Calculated properties

When tetragonal CaSnSb [P4/nmm] is calculated with r²SCAN+rVV10, the plasma frequency is 4.03 eV, the rms Fermi velocity is 8.34 ×10⁵ m/s, the resistivity times mean free path is 27.6 ×10⁻¹⁶ Ω m², the lowest plasma frequency is 2.20 eV, the highest plasma frequency is 4.68 eV and the resistivity times mean free path along best axis is 21.8 ×10⁻¹⁶ Ω m².

We ran r2SCAN on Sc2Cu2Si3 [Cmcm] and found that its plasma frequency is 2.90 eV, its rms Fermi velocity is 4.45 ×10⁵ m/s, its resistivity times mean free path is 28.0 ×10⁻¹⁶ Ω m², its lowest plasma frequency is 1.97 eV, its highest plasma frequency is 3.35 eV and its resistivity times mean free path along best axis is 20.7 ×10⁻¹⁶ Ω m².